rev-vdW-DF2//r²SCAN+rVV10 predicts that the etch step (*O)SiCl3 + Cl2(g) → *OCl + SiCl4(g) (Cl2 breaking the last Si-O back bond; once the site has reacted with 2 HCl) on α-cristobalite SiO2(101) with 4.9 single silanols per nm² (1.63 nm² cell) (remark: not checked against measurements) has a reactant adsorption energy (negative if bound) of -0.28 eV, a net energy change from isolated reactants to isolated products of 1.36 eV, a ΔE (separated reactants → adsorbed products) of 1.02 eV and a desorption energy of the gas-phase product of 0.34 eV.